{"compound": "Cu", "space_group": "Fm-3m", "system": "Pt on Cu's site at the 1/2⟨110⟩ 60° dislocation, dislocation with b = 1/2⟨110⟩ lying along ⟨110⟩ in the (111) slip plane, defect–image distance 7.6 Å along the line", "method": "GGA-PBEsol", "d_NN(Pt) in the bulk [angstrom]": 2.55, "q_Löwdin(Pt), bulk [e]": -0.26}